First-principles data

## Ba₂PVN₄ (space group P4mm, #99)
r2SCAN results
net magnetic moment μ: 0.13 Bohr magnetons per atom

## MoGd₂O₆ (space group I-42m, #121), at a pressure of 16 GPa
M06-SX results
net magnetic moment μ: 1.56 Bohr magnetons per atom

## FeTlAg₂S₄ (space group I-4, #82), at the lattice parameters of Ag₂TlInS₄
PBEsol results
net magnetic moment μ: 0.50 Bohr magnetons per atom

## Fe₂SrSe₆ (space group P-31m, #162)
vdW-DF2 results
remark: doubtful: the cell's symmetry or starting geometry may have kept it from a lower structure
net magnetic moment μ: 0.43 Bohr magnetons per atom

## CrBr₂ (space group Cmc2₁, #36)
B1WC results
remark: not the ground state
net magnetic moment μ: 1.33 Bohr magnetons per atom

## Ni₆FeW (space group P4/mmm, #123)
PBEsol results
net magnetic moment μ: 0.57 Bohr magnetons per atom

## FeAg₂GeSe₄ (space group Pmn2₁, #31)
MGGAC results
remark: not the ground state
net magnetic moment μ: 0.50 Bohr magnetons per atom

## rhombohedral perovskite CrLaO₃, (10-10)-plane biaxial strain: +3%, cell clamped out of plane
mBJ results
net magnetic moment μ: 0.00 Bohr magnetons per atom

## MoScCa₂O₆ (space group C2/m, #12)
MS-PBEl results
remark: doubtful
net magnetic moment μ: 0.10 Bohr magnetons per atom

## CoMnGe (space group P6₃/mmc, #194), uniaxial strain ε = -1.5% along [11-20]
SOGGA results
net magnetic moment μ: 0.95 Bohr magnetons per atom
expt.: unstrained CoMnGe (Ni2In type, P63/mmc): saturation moment per atom = 0.9 μB

## NiCo₂Ru (space group Cm, #8), +4.5% isotropic strain within the (010) plane
PBEsol results
net magnetic moment μ: 0.97 Bohr magnetons per atom

## Al₃Co₄Ni₂ (space group P-3m1, #164)
r2SCAN results
net magnetic moment μ: 0.73 Bohr magnetons per atom